Calculated properties

1. 2×1-reconstructed Si(100) slab with both atoms of every dimer singly H-terminated, surface Si atom (bonded to H and 2 Si, and to Ga of the adsorbate; 0.2 Å above the adsorbate-free surface's top heavy atom) beside reacted GaMe3 (split into C2H6Ga (on Si) and CH3 (on Si)), areal coverage of 0.85 per square nanometer: r2SCAN on r2SCAN+rVV10 geometries (remark: other products may be lower) Bader charge of Si (ground state) 0.51 e, Bader charge of Si (with the core hole, counting its charge) -0.61 e
2. β-silicon nitride (P6_3/m), C_N-C_N, charge q = 0, host site N (CN 3, d(N–Si) = 1.73 Å): r2SCAN Bader charge of Si (mean over 6 atoms 2.3 Å from the defect's centre) 3.00 e, Bader charge of N (mean over 3 atoms 2.6 Å from the defect's centre) -2.31 e, Bader charge of N (mean over 5 atoms 3.2 Å from the defect's centre) -2.32 e